Computed values

iridium tungsten oxide (IrWO$_{4}$) [I4$_{1}$md]; r²SCAN; density of states within about 0.4 eV of the Fermi energy 0.457 states/eV per atom
GaAl5N5Sb [P3m1], +0.75% biaxial strain in the (0001) plane; HSE; density of states within about 0.4 eV of the Fermi energy 0.072 states/eV per atom
In$_{3}$Al$_{2}$GaN$_{5}$As [Cm]; LAK; density of states within about 0.4 eV of the Fermi energy 0.068 states/eV per atom
Ruddlesden–Popper bilayer strontium ruthenate [I4/mmm], +2% biaxial strain in the (110) plane; GGA-PBEsol; density of states within about 0.4 eV of the Fermi energy 0.573 states/eV per atom; spin polarisation near the Fermi level -1.07 %; largest local spin magnetic moment μ$_{spin}$ 0.632 Bohr magnetons